First-principles data

Calculations on hexafluoroacetylacetone (enol) adsorbed on bare rutile SnO2(110) (coverage 0.78 per nm², reacted: split into C5HO2F6 (on Sn) and H (on O), 1 O-H bond opened) with RPBE-D3//r²SCAN+rVV10 (remark: not checked against measurements; depends on the slab's thickness; other products may be lower) yield a reactive adsorption energy from the gas (negative if exothermic) of -2.15 eV.
Calculations on the gas-phase dissociative ionization e⁻ + SnH(OMe) → Sn(OMe)⁺ + H + 2 e⁻ with CCSD(T)//ωB97X-D3(BJ) (remark: not checked against measurements) yield a thermochemical threshold energy at 0 K of 9.10 eV.
Calculations on an ordered monolayer of the amine C6H7N (R-NH2 → RNH2*, R = phenyl) on bare Mo(110) (4.09 molecules per nm², 2 per cell) with r²SCAN+rVV10 on rev-vdW-DF2 geometries (remark: not checked against measurements) yield a reaction energy per molecule (from the uncoated surface and the gas, negative if favourable) of -1.33 eV and a work function of the uncoated surface of 4.77 eV.
With DFT-r2SCAN, we obtain for an O atom (bonded to 2 Hf at 1.96 to 2.00 Å and 1 Ti at 2.05 Å; 2.9 Å from the defect's centre; 2.0 Å into the monoclinic HfO2(010) from the electrode's outer plane) at O on N's site (in the electrode's outer plane) in a stack of (010)-oriented monoclinic HfO₂ between two (001)-oriented TiN electrodes (remark: one small model of the interface; the stack has a lower, rebuilt form) a Bader charge of O (ground state) of -1.31 e and a gain of electrons on the atom with a core hole (in the bands within about 1 eV of the Fermi level) of -0.01.